Calculated properties

When Ca2LuCo7P3 [I-4m2] is calculated with HSE06 (remark: doubtful: the cell isn't fully relaxed), the computed band-gap energy is 0.00 eV. When MnCr2SiSe6 [R3] (under biaxial strain of -2% in the (0001) plane) is calculated with LDA, the magnetic moment per atom is 1.08 μB/atom. When RbNaZnSe2 [C2/c] (fixed RbNaZnS2 cell) is calculated with PBEsol, the computed band-gap energy is 2.17 eV. We ran PBEsol on Nb4W2CoNi [R-3m] (under biaxial strain of -1% in the (0001) plane) and found that its magnetic moment per atom is 0.09 μB/atom.